Nb₂Ta₂HfN₅ (space group #107), -1.6% biaxial strain in the (001) plane
functional: GGA-PBEsol
mean in-plane stress, positive in tension: -14.80 GPa

SrHfTa2O8 (space group Cm), -1.5% biaxial strain in the (001) plane
functional: SevenNet-0 (machine-learned potential)
mean in-plane stress, positive in tension: -4.550 GPa

Hf₂PbSrO₆ (space group #25), +3% biaxial strain in the (001) plane
functional: GGA-PBE
mean in-plane stress, positive in tension: 8.142 GPa

Ni₆GeSi (space group #123), -3.6% biaxial strain in the (001) plane
functional: GGA-PBEsol
mean in-plane stress, positive in tension: -14.79 GPa

SnZrO₄ (space group #65), -2% biaxial strain in the (010) plane
functional: GGA-PBEsol
remark: doubtful
mean in-plane stress, positive in tension: -12.26 GPa

rhombohedral perovskite rubidium germanium iodide, +3% biaxial strain in the (10-10) plane, other dimensions held
functional: GGA-PBEsol
mean in-plane stress, positive in tension: 0.765 GPa

NbTaY₂O₈ (space group #115), -1.5% biaxial strain in the (100) plane, other dimensions held
functional: GGA-PBEsol
mean in-plane stress, positive in tension: -6.360 GPa

WSnO₅ (space group #31), -3% biaxial strain in the (001) plane
functional: GGA-PBE
mean in-plane stress, positive in tension: -8.412 GPa

RbCuAlN2 (space group P-4m2), -0.5% biaxial strain in the (001) plane
functional: GGA-PBE
remark: doubtful
mean in-plane stress, positive in tension: -0.855 GPa

MgYAuPb (space group F-43m), -1% biaxial strain in the (001) plane
functional: MS2
mean in-plane stress, positive in tension: -0.719 GPa

HfSeS (space group #164), -3% biaxial strain in the (0001) plane
functional: PBE+D3(BJ)
mean in-plane stress, positive in tension: -4.608 GPa

BiSbO4 (space group P21/c), -4.5% biaxial strain in the (001) plane
functional: GGA-PBEsol
mean in-plane stress, positive in tension: -3.096 GPa

Zn₃Hg₂SeTe₄ (space group #44), +3% biaxial strain in the (001) plane
functional: GGA-PBE
mean in-plane stress, positive in tension: 1.379 GPa

MoW₃O₁₂ (space group #99), -1.6% biaxial strain in the (001) plane
functional: GGA-PBE
mean in-plane stress, positive in tension: -6.111 GPa

Al₂Cs₂SO₃ (space group #166), +1.5% biaxial strain in the (0001) plane
functional: GGA-PBE
mean in-plane stress, positive in tension: 2.805 GPa

cubic cesium tin iodide, -0.8% biaxial strain in the (111) plane
functional: GGA-PBEsol
mean in-plane stress, positive in tension: -0.157 GPa